First-principles data

According to r2SCAN+rVV10 with HSE06 band edges, R-3m CaCN2(01-12) on Pnma CaTiO3(010) has a valence offset (film less substrate) of 1.09 eV and a conduction offset (film less substrate) of 2.02 eV.
At the r2SCAN+rVV10 with HSE06 band edges level, I4/mmm Ba2ZnN2(101) on C2/m Gd3BiO3(001) (remark: 4f levels left out) shows a valence offset (film less substrate) of -1.77 eV and a conduction offset (film less substrate) of -1.20 eV.